DFT results

compound & system & method & interatomic distance r(Ge-Ge) for the bond to the departing group [angstrom] & Ge-F bond length (entering group) [angstrom] & bond angle between the newly attached and departing groups [degrees] \\
\hline
the first intermediate in the aqueous cleavage of the Ge-Ge bond of Ge(GeH3)(OH)2-GeH3 (a cluster model of germanium) by F⁻ & 6 further explicit waters, etchant at 1 mol/L, associative path; at this point: adduct & B3LYP-D4/C-PCM & 2.443 & 2.149 & 87 \\